Computed values

compound	system	theory	surface energy per unit area [J/m²]	experimental value
alpha-WC	(21-30) facet	DFT (PBEsol)	4.2	WC (P-6m2): mean surface energy 2.8 J/m²